DFT results

r²SCAN predicts that FeAl2V (Fmmm, no. 69) (remark: doubtful: the cell and its end members may not have kept one structure) has an excess enthalpy over a mechanical mixture of I4/mmm VAl3 and I4/mmm VFe3 of 37.64 meV per atom.